[ωB97M-V//ωB97X-D3(BJ)] gaseous B(PH3)⁺, cation of: (phosphine)boron: ground-state multiplicity = 1
[ωB97M-V//ωB97X-D3(BJ)] gaseous WH⁻, anion of: tungsten monohydride: ground-state multiplicity = 5
[ωB97M-V//ωB97X-D3(BJ)] gaseous RhCp(py)⁺, rearranged, cation of: (cyclopentadienyl)(pyridine)rhodium: ground-state multiplicity = 2
[ωB97M-V//ωB97X-D3(BJ)] gaseous Ta(NtBu)(NEt2)2⁺, rearranged, cation of: (tert-butylimido)bis(diethylamido)tantalum: ground-state multiplicity = 1